First-principles data

At the PBEsol ΔSCF on r²SCAN+rVV10 geometries level, a Zr atom (in C9H17N2Zr; bonded to 2 N and 5 C, and to Ge of the surface) of the adsorbed product of the step Ge-H* + ZrCp(NMe2)3 → Ge-Zr(C5H5)(NMe2)2* + HNMe2 on Ge(100)-(2×1) with the dangling bond of every dimer atom saturated by one H (surface concentration Γ = 0.78 nm⁻²) (remark: not checked against measurements; the product may have lower forms; less sure for a transition metal in a compound) shows a ΔE_B Zr 3d5/2 relative to ZrCp(NMe2)3 in the gas phase, Zr with 3 N and 5 C neighbours of -0.30 eV.

According to PBEsol ΔSCF on r²SCAN+rVV10 geometries, a surface Zr atom (bonded to 6 O, and to Cl of the adsorbate; 1.3 Å below the adsorbate-free surface's top heavy atom; one of 4 alike) beside reacted SiMeCl3 (split into CH3Cl2Si (on O and Zr) and Cl (on Zr)) on bare monoclinic ZrO2(-111) (coverage 0.75 per nm²) (remark: its lab check passed, but had no case like this; other products may be lower; less sure for a transition metal in a compound) has a Zr 3d5/2 binding energy shift relative to the substrate peak of 0.07 eV.

According to HSE06 ΔSCF on r²SCAN+rVV10 geometries, a Zr atom (bonded to 4 Cl, and to O of the surface) of intact adsorbed ZrCl4 on β-Si3N4(0001) (6.0 OH/nm², 6.0 NH/nm²) (surface concentration Γ = 0.67 nm⁻²) (remark: not checked against measurements; the surface is metastable, as it has a lower form; a bond of the surface opens; less sure for a transition metal in a compound) has a Zr 3d5/2 chemical shift referenced to the zirconium atom bonded to 4 Cl in the free ZrCl4 molecule of -1.26 eV.

At the PBEsol ΔSCF on r²SCAN+rVV10 geometries level, a Zr atom (bonded to 4 Cl, and to N and 2 Ta of the surface) of intact adsorbed ZrCl4 on clean, distorted cubic TaN(100) surface (surface concentration Γ = 0.65 nm⁻²) (remark: not checked against measurements; the thin slab distorts; the surface is metastable, as it has a lower form; the slab is probably too thin, so it may be 0.4 eV off; less sure for a transition metal in a compound) shows a work-function-corrected Zr 3d5/2 binding energy shift vs. Zr with 4 bonded Cl neighbours in ZrCl4 vapour (Φ of the adsorbate-free surface added) of -5.60 eV.

According to PBEsol ΔSCF on r²SCAN+rVV10 geometries, a Zr atom (bonded to 3 N and 5 C, and to O of the surface) of intact adsorbed ZrCp(NMe2)3 on dried a-SiO2 with strained, exposed Si atoms and 1.4 free OH groups per nm² (surface concentration Γ = 0.69 nm⁻²) (remark: not checked against measurements; one small patch, and a learned potential made the glass; the surface is metastable, as it has a lower form; partly dissociated, with a bond stretched by over 18%; at best metastable, as a reacted form is lower; less sure for a transition metal in a compound) has a ΔE_B Zr 3d5/2 relative to ZrCp(NMe2)3 in the gas phase, Zr with 3 N and 5 C neighbours of 2.00 eV.

According to r²SCAN ΔSCF on r²SCAN+rVV10 geometries, a Zr atom (bonded to 4 N, and to 2 Si of the surface) of intact adsorbed Zr(NEtMe)4 on unpassivated silicon (100) in the p(2×2) tilted-dimer structure (surface concentration Γ = 0.42 nm⁻²) (remark: not checked against measurements; partly dissociated, with a bond stretched by over 18%; less sure, as electrons probably drifted into a level that the hole pulls down; less sure for a transition metal in a compound) has a core-level Zr 3d5/2 binding-energy shift (relative to Zr bonded to 4 N in gaseous Zr(NEtMe)4) of 0.75 eV and a final-state (screening) part of the Zr 3d5/2 shift (relative to Zr bonded to 4 N in gaseous Zr(NEtMe)4) of -2.02 eV.

According to r²SCAN ΔSCF on r²SCAN+rVV10 geometries, a Zr atom (bonded to 4 N, and to Ni and Si of the surface) of intact adsorbed Zr(NMe2)4 on clean NiSi(010) surface (indexed in Pnma with b as the shortest axis) (surface concentration Γ = 0.44 nm⁻²) (remark: not checked against measurements; the thin slab distorts; the surface is metastable, as it has a lower form; partly dissociated, with a bond stretched by over 18%; less sure for a transition metal in a compound) has a core-level Zr 3d5/2 binding-energy shift (relative to Zr bonded to 4 N in gaseous Zr(NMe2)4, after adding the adsorbate-free surface's work function) of 0.08 eV, an initial-state part of the Zr 3d5/2 shift (relative to Zr bonded to 4 N in gaseous Zr(NMe2)4, after adding the adsorbate-free surface's work function) of 2.67 eV and a final-state (screening) part of the Zr 3d5/2 shift (relative to Zr bonded to 4 N in gaseous Zr(NMe2)4, after adding the adsorbate-free surface's work function) of -2.59 eV.

At the r²SCAN ΔSCF on r²SCAN+rVV10 geometries level, a Zr atom (in C7H11NZr; bonded to N and 5 C, and to 3 O of the surface) of the adsorbed product of the step O-H* + O-Zr(C5H5)(NMe2)2* → (O)2Zr(C5H5)(NMe2)* + HNMe2 (earlier: ZrCp(NMe2)3 binds at O-H and loses NMe2 as HNMe2) on amorphous InGaZnO4 with 6.9 OH per nm² (coverage 0.86 per nm²) (remark: not checked against measurements; one small patch, and a learned potential made the glass; the surface is metastable, as it has a lower form; the product may have lower forms; less sure for a transition metal in a compound) shows a ΔE_B Zr 3d5/2 relative to ZrCp(NMe2)3 in the gas phase, Zr with 3 N and 5 C neighbours of 0.80 eV, an initial-state part of the Zr 3d5/2 shift (relative to Zr bonded to 3 N and 5 C in gaseous ZrCp(NMe2)3) of 1.49 eV and a final-state (screening) part of the Zr 3d5/2 shift (relative to Zr bonded to 3 N and 5 C in gaseous ZrCp(NMe2)3) of -0.69 eV.